Calculated properties

MACE-MPA-0 (machine-learned potential) run on NiAl2 (P-62m) finished: V/N = 13.3 Å³/atom
LDA run on PbCdF6 (No. 148) finished: V/N = 14.0 Å³/atom
HISS+SOC run on Sn2Ag (No. 58) finished: N(E) within ~0.2 eV of EF = 0.324 states/eV per atom
r²SCAN run on LiAg3TiSe3S (R3m) finished: reciprocal of the direction-averaged inverse hole effective mass = 0.616 m_0, ω_max(Γ) of the simulation cell = 351.0 cm⁻¹